{"compound": "a Ge dangling bond (backed by two Si and one Ge) near the interface of SiO2 on relaxed Si0.75Ge0.25(001)", "system": "1.4 Å into the Si0.75Ge0.25 from interface 1", "method": "TASK", "remark": "one site in one model; one charge is only metastable; the same calculation in HSE06 failed its lab check on Si and SiC", "Fermi level position above the Si0.75Ge0.25 VBM where the stable charge state changes between +1 and 0 [eV]": -0.13}
{"compound": "N on Si's site near the interface of pseudomorphic Si0.75Ge0.25 on Si(001)", "system": "at a depth of 3.7 Å in the Si from interface 1", "method": "TASK", "remark": "one site in one model; one charge is only metastable; the same calculation in HSE06 missed its lab check", "Fermi level position above the Si0.75Ge0.25 VBM where the stable charge state changes between +1 and 0 [eV]": -0.11}
{"compound": "Si₂Ge≡Si• defect at a HfO2/SiO2 dielectric on Si0.75Ge0.25(001) pseudomorphic to Si", "system": "depth 0.5 Å in Si0.75Ge0.25 from interface 1, upper Si0.75Ge0.25(001)/SiO2 interface", "method": "HSE06", "remark": "one site in one model; one charge is only metastable; this method failed its lab check on Si and SiC", "Fermi level position above the Si0.75Ge0.25 VBM where the stable charge state changes between +1 and 0 [eV]": -0.08}